| Compound | Symmetry | System | Functional | Result |
|---|---|---|---|---|
| LaAuGa₆ | #123 | +2% biaxial strain in the (100) plane | DFT-r2SCAN | volume 19.9 Å³ per atom |
| KBiSe₂ | #160 | at 1.5 GPa | r2SCAN+D3(BJ)-ATM | mean electronic relative permittivity 8.156; long-wavelength refractive index (mean over directions) 2.856 |